amorphous In-Zn mixed oxide with a molar In-to-Zn ratio of 1:3, O atom (bonded to 1 In and 4 Zn; 2.92 Å from the defect) at an O vacancy holding one H (charge +1; as H on metal; the missing O was bonded to 2 In and 2 Zn; nearest metals Zn at 1.8 Å, In at 2.2 Å, In at 2.4 Å, Zn at 2.6 Å and Zn at 3.0 Å) by r²SCAN (remark: not checked against measurements; a learned potential made the glass; without the cell's charged background, about 0.2 eV higher per unit of positive charge; with the core hole its sign may differ) => O 1s XPS binding energy shift (initial-state approximation) referenced to the mean of all O sites in the defect-free film 0.02 eV, initial-state chemical shift of the O 1s XPS binding energy from the same atom's defect-free value -0.07 eV
InGaZnO₄ with an amorphous structure, O atom (bonded to 1 In and 3 Zn; 2.46 Å from the defect) at an O vacancy holding one H (charge +1; as H on metal; the missing O was bonded to 2 In and 2 Zn; nearest metals In at 2.0 Å, Zn at 2.2 Å, Zn at 2.2 Å, In at 2.6 Å and Zn at 3.2 Å) by r²SCAN (remark: not checked against measurements; a learned potential made the glass; without the cell's charged background, about 0.2 eV higher per unit of positive charge; with the core hole its sign may differ) => O 1s XPS binding energy shift (initial-state approximation) referenced to the mean of all O sites in the defect-free film 0.07 eV, initial-state chemical shift of the O 1s XPS binding energy from the same atom's defect-free value 0.26 eV
In-Ga-Zn oxide (amorphous, 2:1:1 metal atomic ratio), O atom (bonded to 2 In and 2 Zn; to 2 In and 1 Zn without the defect; 2.66 Å from the defect) at an O vacancy holding one H (charge -1; as H on metal; the missing O was bonded to 3 In and 1 Zn; nearest metals Ga at 1.6 Å, In at 1.7 Å, In at 2.4 Å, Zn at 3.0 Å and In at 3.6 Å) by r²SCAN (remark: not checked against measurements; a learned potential made the glass; metals trap two of the electrons, and in HSE06 such forms are almost never as stable as charge +1; without the cell's charged background, about 0.2 eV higher per unit of positive charge; with the core hole its sign may differ) => O 1s XPS binding energy shift (initial-state approximation) referenced to the mean of all O sites in the defect-free film -0.63 eV, initial-state chemical shift of the O 1s XPS binding energy from the same atom's defect-free value 0.10 eV
amorphous In-Ga mixed oxide with a molar In-to-Ga ratio of 1:5, O atom (bonded to 1 In and 2 Ga; to 2 In and 2 Ga without the defect; 2.67 Å from the defect) at interstitial H (charge -1; as a hydroxyl; nearest metals Ga at 2.3 Å, Ga at 2.4 Å, In at 2.6 Å, Ga at 2.8 Å and Ga at 3.0 Å) by r²SCAN (remark: not checked against measurements; a learned potential made the glass; metals trap two of the electrons, and in HSE06 such forms are almost never as stable as charge +1; without the cell's charged background, about 0.2 eV higher per unit of positive charge; with the core hole its sign may differ) => O 1s XPS binding energy shift (initial-state approximation) referenced to the mean of all O sites in the defect-free film -0.51 eV, initial-state chemical shift of the O 1s XPS binding energy from the same atom's defect-free value -0.91 eV
Ga₂O₃ with an amorphous structure, O atom (bonded to 3 Ga; 3.30 Å from the defect) at an O vacancy (charge +2; the missing O was bonded to 3 Ga; nearest metals Ga at 1.9 Å, Ga at 2.0 Å, Ga at 2.1 Å, Ga at 2.7 Å and Ga at 2.9 Å) by r²SCAN (remark: not checked against measurements; a learned potential made the glass; without the cell's charged background, about 0.2 eV higher per unit of positive charge; with the core hole its sign may differ) => O 1s XPS binding energy shift (initial-state approximation) referenced to the mean of all O sites in the defect-free film 0.59 eV, initial-state chemical shift of the O 1s XPS binding energy from the same atom's defect-free value 0.10 eV
In-Ga-Zn oxide (amorphous, 3:1:2 metal atomic ratio), O atom (bonded to 3 In and 1 Zn; 3.05 Å from the defect) at interstitial H (charge -1; as H on metal; nearest metals Zn at 1.7 Å, Zn at 1.7 Å, In at 3.0 Å, In at 3.2 Å and Ga at 3.3 Å) by r²SCAN (remark: not checked against measurements; a learned potential made the glass; the structure isn't a minimum in HSE06; usually not the lowest form at this charge; includes a lasting rearrangement of the glass; without the cell's charged background, about 0.2 eV higher per unit of positive charge; with the core hole its sign may differ) => O 1s XPS binding energy shift (initial-state approximation) referenced to the mean of all O sites in the defect-free film -0.14 eV, initial-state chemical shift of the O 1s XPS binding energy from the same atom's defect-free value -0.10 eV
In-Ga-Zn oxide (amorphous, 1:1:2 metal atomic ratio), O atom (bonded to 1 In, 1 Ga and 1 Zn; 3.31 Å from the defect) at interstitial H (charge -1; as H on metal; nearest metals Zn at 1.8 Å, In at 1.9 Å, Zn at 2.9 Å, Ga at 3.0 Å and Zn at 3.2 Å) by r²SCAN (remark: not checked against measurements; a learned potential made the glass; usually not the lowest form at this charge; without the cell's charged background, about 0.2 eV higher per unit of positive charge; with the core hole its sign may differ) => O 1s XPS binding energy shift (initial-state approximation) referenced to the mean of all O sites in the defect-free film -0.28 eV, initial-state chemical shift of the O 1s XPS binding energy from the same atom's defect-free value -0.06 eV
In-Ga-Zn oxide (amorphous, 4:2:3 metal atomic ratio), O atom (bonded to 2 In and 2 Zn; to 3 In and 1 Zn without the defect; 2.19 Å from the defect) at an O vacancy (charge +2; the missing O was bonded to 1 In, 1 Ga and 1 Zn; nearest metals Zn at 2.2 Å, In at 2.2 Å, Ga at 2.3 Å, Zn at 3.3 Å and In at 3.4 Å) by r²SCAN (remark: not checked against measurements; a learned potential made the glass; without the cell's charged background, about 0.2 eV higher per unit of positive charge; with the core hole its sign may differ) => O 1s XPS binding energy shift (initial-state approximation) referenced to the mean of all O sites in the defect-free film 0.61 eV, initial-state chemical shift of the O 1s XPS binding energy from the same atom's defect-free value 0.27 eV